Simulation summary

PBE+D3(BJ) run on ordered Bi2Se2.5S0.5 in Pm, #6 finished: mixing energy relative to Bi2S3 and Bi2Se3 in the R-3m structure = 5.541 meV/atom